Calculated properties

a-SiO₂ (4.1 OH/nm²), C atom (in a molecule with no bond to the surface; bonded to 3 H and C) of intact adsorbed acetic acid, coverage 0.69 per nm²; r2SCAN on r2SCAN+rVV10 geometries (remark: one small patch, and a learned potential made the glass; the surface is metastable, as it has a lower form); initial-state Bader charge of C (no core hole): 0.06 e; Bader charge of C with the core hole (hole charge included): -1.12 e; Bader electron gain ΔN of the adsorbate in response to core ionization (overestimates the transferred charge): 0.06